Calculated properties

* bare Si(001)-2×1, band of the symmetric Si-Cl stretch of Cl bonded to Si (mixed with the skeletal bend at SiH bonded to C and two Cl; one mode per cell) at the reacting site after the step SiH2Cl2(g) → SiHCl2* + H* (at the two atoms of one dimer (bare Si and bare C)), 2.4 nm² per periodic cell: rev-vdW-DF2 (remark: not checked against measurements; the product may have lower forms) infrared intensity per cell for polarization perpendicular to the surface 14 km/mol